Simulation summary

MgAgSe2O6 (C2/m, No. 12), uniaxial [100] strain of -1.2% / hybrid DFT (HSE06) / volume 14.9 Å³/atom
Al2B2SbAs3 (Cm, No. 8) / MACE-MPA-0 (machine-learned potential) / bulk modulus B 77 GPa